DFT results

| Compound | Symmetry | Functional | Lowest optical phonon at the zone centre (negative if imaginary) [cm⁻¹] |
|---|---|---|---|
| AsPSeTe2 | #160 | DFT (LDA) | 61.77 |